Q: What does MACE-MPA-0+D3(BJ) (machine-learned potential) give for TlAlSb<sub>2</sub> (P-4m2, no. 115) (on the lattice of InAlSb2) (remark: without LO-TO splitting)?
A: The highest zone-center phonon frequency is 302 cm-1.

Q: What does PBEsol give for alpha2-trititanium aluminide (-2.25% biaxial strain in the (0001) plane) (remark: without LO-TO splitting)?
A: The highest zone-center phonon frequency is 350 cm-1.

Q: What does PBE give for ordered In<sub>0.5</sub>Ga<sub>0.25</sub>Al<sub>0.25</sub>Sb (P3m1, no. 156) (remark: without LO-TO splitting)?
A: The highest zone-center phonon frequency is 298 cm-1.

Q: What does SevenNet-0 (machine-learned potential) give for Ga<sub>6</sub>P<sub>4</sub>AsSb (Cm, no. 8) (remark: without LO-TO splitting)?
A: The highest zone-center phonon frequency is 335 cm-1.

Task: estimate the r2SCAN result for InPb (Pm-3m, no. 221) (remark: without LO-TO splitting).
Answer: highest zone-center phonon frequency 70 cm-1

Q: What does rigid-ion Morse (force field) give for MgCo<sub>2</sub>O<sub>3</sub> (P3m1, no. 156) (remark: not the ground state; without LO-TO splitting)?
A: The highest zone-center phonon frequency is 646 cm-1.

Q: What does MACE-MPA-0+D3(BJ) (machine-learned potential) give for InGaSeTe (P-3m1) (+2% biaxial strain in the (0001) plane, other dimensions held) (remark: without LO-TO splitting)?
A: The highest zone-center phonon frequency is 241 cm-1.

Q: What does PBEsol give for CaHgF<sub>4</sub> (Cmmm, no. 65) (remark: without LO-TO splitting)?
A: The highest zone-center phonon frequency is 430 cm-1.